According to MACE-MPA-0 (machine-learned potential), ordered Mg0.5Zn0.5S (Cm, monoclinic) has a formation energy of -1.12 eV per atom.

At the PBEsol level, Ag3Cu3Al2 (R-3m, rhombohedral) shows a formation energy of -0.08 eV per atom.

At the SevenNet-0 (machine-learned potential) level, WReS3Te (P3m1, trigonal) (remark: doubtful: it includes the strain energy of another functional's geometry) shows a formation energy of -0.36 eV per atom.

According to PBEsol, GaAlAsSb (Pmm2) has a formation energy of -0.21 eV per atom.